Calculated properties

h-BN, C at an interstitial site
functional: r²SCAN+rVV10
remark: this charge state isn't settled
carbon Bader net charge at a total defect charge of 0: -0.59 e